[band alignment (HSE06, as a correction to r²SCAN+rVV10)] (001) tetragonal Hg3BeTe4 surface in No. 121, against: water: min(HER margin, OER margin) at pH = 7 (HSE06, most stable surface) = -0.24 eV
[HSE06 hybrid DFT] tetragonal Sr2PtTiO6 in No. 87: calculated lowest direct bandgap = 2.66 eV, calculated fundamental gap including spin–orbit effects = 2.53 eV, density ρ = 7.14 g cm⁻³, E_compound − E_competing phases = 5 meV atom⁻¹
[HSE06 hybrid DFT] Sr6UO8 in Fm-3m: calculated VBM–CBM gap = 1.4 eV
[r²SCAN+U] monoclinic Ni7SnGe12O32 in No. 8 (remark: the magnetic order is undecided): largest site-resolved magnetic moment = 1.70 μ_B, magnetisation μ0M = 0.04 T, min(E_non-FM) − EFM = -1 meV per magnetic atom
[r2SCAN meta-GGA] TaVNi in Amm2, (120) surface, no spin: γ_surf = 2.9 J m-2
[r²SCAN+rVV10] Sc5GaTe4 in Cmcm: shear modulus of elasticity = 37 GPa, elastic modulus (E) = 93 GPa
[r2SCAN meta-GGA] hexagonal Nb8Mo8Al4C12O in No. 194, spin-paired calculation: average volume per atom = 12 A^3/atom
[RPBE] (010) orthorhombic Sc3MgAl surface in No. 63: RPBE ΔE_ads(*C) = 0.69 eV